Simulation summary

DFT-PBEsol run on ordered NbMnRuAl0.75Ga0.25 in P-43m finished: net spin moment = 0.23 μ_B/atom
r2SCAN+SOC run on PdAuIn (11-20) surface in R-3m, thickness t = 6.6 Å finished: density of states N(E) averaged over approximately EF ± 0.2 eV = 0.326 states/eV per atom
mBEEF run on CuTe2Se2 in C2/c finished: density of states N(E) averaged over approximately EF ± 0.2 eV = 0.381 states/eV per atom
DFT-r2SCAN run on Rh, (0001)-cut slab, roughly 13 Å in thickness, outermost Rh sites occupied by Ni finished: net spin moment = 0.55 μ_B/atom
DFT (LDA) run on K2CdGeSe4, (100) film, about 8 Å thick (on the ordered crystal's own axes), with Te for the outermost Se finished: EA = 3.97 eV
DFT-HSE06 run on Ba2SnTe3 in C2/c finished: unit-cell parameter a = 15.31 Å, unit-cell edge length b = 6.958 Å, unit cell dimension c = 9.668 Å, D_calc = 5.274 g/cm^3, average distance from each atom to its closest neighbor = 3.243 Å, interaxial angle β in the conventional cell = 108.4 deg
DFT-PBEsol run on K3Au3As2 in R-3m, neutral K vacancy (14-fold site), 32-atom cell, chemical potentials of the pure elements finished: formation energy E_f = 1.85 eV
DFT-r2SCAN run on CaY2HfAs4 in P2/m, La atom occupying a Ca lattice site, substituted fraction x = 1/4 finished: density of states N(E) averaged over approximately EF ± 0.4 eV = 0.133 states/eV per atom